TiNi<sub>4</sub>Zn<sub>2</sub>Ge [Immm] | DFT-HSE06 (remark: doubtful: it includes the strain energy of another functional's geometry) | configurational energy relative to the ordered P4/mmm structure containing 100% unlike pairs -25.88 meV atom⁻¹
Mg2SnSiN4 [I-42m], -0.5% uniaxial strain along [001] | DFT-HSE06 | atomic volume 12.0 A^3/atom